Q: What does r²SCAN+rVV10 give for ZnO in the flat-layer P6_3/mmc-type hexagonal structure (planarity imposed), 33.3% of cation sites occupied by Cd (fully relaxed Zn32Cd16O48 supercell, one special quasi-random structure)?
A: The mean Zn charge state from Bader partitioning, positive for electron loss is 1.30 e, the mean Cd charge state from Bader partitioning, positive for electron loss is 1.23 e and the mean O charge state from Bader partitioning, positive for electron loss is -1.28 e.

Task: estimate the r²SCAN+rVV10 result for wurtzite ZnO alloyed with Na and Y at 8.33% and 8.33% of the cation sites, respectively (fully relaxed Zn40Na4Y4O48 supercell, one special quasi-random structure).
Answer: mean Zn charge state from Bader partitioning, positive for electron loss 1.28 e, mean Na charge state from Bader partitioning, positive for electron loss 0.86 e, mean Y charge state from Bader partitioning, positive for electron loss 2.15 e and mean O charge state from Bader partitioning, positive for electron loss -1.32 e

Q: What does r²SCAN+rVV10 give for wurtzite-structure ZnO with 50% of its cation sites occupied by Cd (fully relaxed Zn24Cd24O48 supercell, one special quasi-random structure)?
A: The mean Zn charge state from Bader partitioning, positive for electron loss is 1.29 e, the mean Cd charge state from Bader partitioning, positive for electron loss is 1.21 e and the mean O charge state from Bader partitioning, positive for electron loss is -1.25 e.

Q: What does r²SCAN+rVV10 give for ZnO in the flat-layer P6_3/mmc-type hexagonal structure (planarity imposed), 16.7% of cation sites occupied by Mg (in-plane lattice fixed to that of wurtzite (0001) at -1% biaxial strain, one Zn40Mg8O48 special quasirandom structure)?
A: The mean Zn charge state from Bader partitioning, positive for electron loss is 1.29 e, the mean Mg charge state from Bader partitioning, positive for electron loss is 1.74 e and the mean O charge state from Bader partitioning, positive for electron loss is -1.37 e.

Task: estimate the r²SCAN+rVV10 result for wurtzite ZnO alloyed with Li and Ga at 8.33% and 8.33% of the cation sites, respectively (fully relaxed Zn40Li4Ga4O48 supercell, one special quasi-random structure).
Answer: mean Zn charge state from Bader partitioning, positive for electron loss 1.29 e, mean Li charge state from Bader partitioning, positive for electron loss 0.89 e, mean Ga charge state from Bader partitioning, positive for electron loss 1.91 e and mean O charge state from Bader partitioning, positive for electron loss -1.30 e

Q: What does r²SCAN+rVV10 give for Li-In codoped zincblende ZnO with 8.33% and 8.33% of the cations replaced, respectively (fully relaxed Zn40Li4In4O48 supercell, one special quasi-random structure)?
A: The mean Zn charge state from Bader partitioning, positive for electron loss is 1.28 e, the mean In charge state from Bader partitioning, positive for electron loss is 1.81 e, the mean Li charge state from Bader partitioning, positive for electron loss is 0.89 e and the mean O charge state from Bader partitioning, positive for electron loss is -1.29 e.

Task: estimate the r²SCAN+rVV10 result for wurtzite-structure Zn0.67Mg0.33O with 8.33% of its cation sites occupied by Sr (fully relaxed Zn28Mg16Sr4O48 supercell, one special quasi-random structure).
Answer: mean Zn charge state from Bader partitioning, positive for electron loss 1.27 e, mean Mg charge state from Bader partitioning, positive for electron loss 1.73 e, mean Sr charge state from Bader partitioning, positive for electron loss 1.52 e and mean O charge state from Bader partitioning, positive for electron loss -1.45 e

Task: estimate the r²SCAN+rVV10 result for wurtzite ZnO with Se on 2.08% of the anion sites (stress-free, Zn48O47Se cell).
Answer: mean Zn charge state from Bader partitioning, positive for electron loss 1.28 e, mean O charge state from Bader partitioning, positive for electron loss -1.29 e and mean Se charge state from Bader partitioning, positive for electron loss -0.88 e

Task: estimate the r²SCAN+rVV10 result for Zn-substituted m-phase Hf0.5Zr0.5O2 (P21/c) with a Zn cation fraction of 9.38% and a compensating O-vacancy fraction of 4.69% (fully relaxed Zr15Hf14Zn3O61 supercell, one special quasi-random structure).
Answer: mean Zn charge state from Bader partitioning, positive for electron loss 1.37 e, mean Hf charge state from Bader partitioning, positive for electron loss 2.71 e, mean Zr charge state from Bader partitioning, positive for electron loss 2.68 e and mean O charge state from Bader partitioning, positive for electron loss -1.35 e

Task: estimate the r²SCAN+rVV10 result for calcium-doped ZnO, rocksalt phase, doping level 8.33% of cation sites (fully relaxed Zn44Ca4O48 supercell, one special quasi-random structure).
Answer: mean Zn charge state from Bader partitioning, positive for electron loss 1.33 e, mean Ca charge state from Bader partitioning, positive for electron loss 1.52 e and mean O charge state from Bader partitioning, positive for electron loss -1.34 e

Q: What does r²SCAN+rVV10 give for t-phase Hf0.5Zr0.5O2 (P42/nmc) with 3.12% Zn (cation-site basis) and 1.56% compensating O vacancies (O-site basis) (in-plane cell vectors of the polar phase's (001) plane scaled by +2% biaxial strain, own orientation of lowest energy, one special quasi-random Zr16Hf15ZnO63 cell) (remark: the tetragonal cell is distorted, and is tetragonal only on average)?
A: The mean Zn charge state from Bader partitioning, positive for electron loss is 1.34 e, the mean Hf charge state from Bader partitioning, positive for electron loss is 2.73 e, the mean Zr charge state from Bader partitioning, positive for electron loss is 2.69 e and the mean O charge state from Bader partitioning, positive for electron loss is -1.35 e.

Task: estimate the r²SCAN+rVV10 result for wurtzite-structure ZnO with 4.17% of its cation sites occupied by Sr (fully relaxed Zn46Sr2O48 supercell, one special quasi-random structure).
Answer: mean Zn charge state from Bader partitioning, positive for electron loss 1.28 e, mean Sr charge state from Bader partitioning, positive for electron loss 1.55 e and mean O charge state from Bader partitioning, positive for electron loss -1.29 e

Task: estimate the r²SCAN+rVV10 result for magnesium-doped ZnO, rocksalt phase, doping level 50% of cation sites (fully relaxed Zn24Mg24O48 supercell, one special quasi-random structure).
Answer: mean Zn charge state from Bader partitioning, positive for electron loss 1.32 e, mean Mg charge state from Bader partitioning, positive for electron loss 1.75 e and mean O charge state from Bader partitioning, positive for electron loss -1.53 e

Task: estimate the r²SCAN+rVV10 result for wurtzite Zn0.67Mg0.33O with Ce on 4.17% of the cation sites and compensating vacancies on 4.17% of the cation sites (stress-free, one quasi-random Zn28Mg16Ce2O48 cell).
Answer: mean Zn charge state from Bader partitioning, positive for electron loss 1.28 e, mean Mg charge state from Bader partitioning, positive for electron loss 1.74 e, mean Ce charge state from Bader partitioning, positive for electron loss 2.31 e and mean O charge state from Bader partitioning, positive for electron loss -1.42 e

Task: estimate the r²SCAN+rVV10 result for wurtzite ZnO alloyed with Na and Ga at 4.17% and 4.17% of the cation sites, respectively (fully relaxed Zn44Na2Ga2O48 supercell, one special quasi-random structure).
Answer: mean Zn charge state from Bader partitioning, positive for electron loss 1.29 e, mean Na charge state from Bader partitioning, positive for electron loss 0.85 e, mean Ga charge state from Bader partitioning, positive for electron loss 1.91 e and mean O charge state from Bader partitioning, positive for electron loss -1.30 e

Task: estimate the r²SCAN+rVV10 result for wurtzite Zn0.67Mg0.33O with Ge on 2.08% of the cation sites and compensating vacancies on 2.08% of the cation sites (stress-free, one quasi-random Zn30Mg16GeO48 cell).
Answer: mean Zn charge state from Bader partitioning, positive for electron loss 1.28 e, mean Mg charge state from Bader partitioning, positive for electron loss 1.74 e, mean Ge charge state from Bader partitioning, positive for electron loss 2.42 e and mean O charge state from Bader partitioning, positive for electron loss -1.43 e